Simulation summary

1. Ta3Cu (P4/mmm): SOGGA volume 16.1 Å³ per atom